- (100) UPtGe surface (space group No. 44), d<sub>slab</sub> = 6.5 Å: GGA-PBEsol mean NN distance 2.644 Å, vertical distance between the film's topmost and bottommost nuclei 4.810 Å, min. internuclear distance 2.474 Å
- MnFe4Ni5 (space group P4/m): GGA-PBEsol net magnetic moment μ 1.5 Bohr magnetons per atom
- (010) Cr<sub>2</sub>O<sub>3</sub> surface (space group No. 71), d<sub>slab</sub> = 3.9 Å: SOGGA (remark: not the ground state) E<sub>vac</sub> − E<sub>CBM</sub> 3.5 eV [experiment: Cr2O3 (R-3c): electron affinity = 3.93 eV]
- (110) B<sub>4</sub>CO<sub>4</sub> surface (space group No. 82), d<sub>slab</sub> = 4.0 Å: r2SCAN+D4 ionization potential (IP) 7.8 eV
- Na<sub>3</sub>LiCu<sub>2</sub>As<sub>2</sub> (space group No. 6): GGA-PBEsol computed bandgap 0.3 eV
- Ta5Nb6Pd (space group Immm), neutral Nb vacancy (next to 1 Pd and 7 Ta), 24-atom cell: HSEsol density of states N(E) averaged over approximately E<sub>F</sub> ± 0.4 eV 0.883 states/eV per atom
- (11-20) KTaO<sub>3</sub> surface (space group No. 148), d<sub>slab</sub> = 8.1 Å: GGA-PBEsol ionization potential (IP) 6.6 eV
- Pt5TlAs (space group P4/mmm), neutral As vacancy, 28-atom cell: r²SCAN mean outward NN displacement Δr around the defect -0.105 Å, maximum host-atom displacement 0.109 Å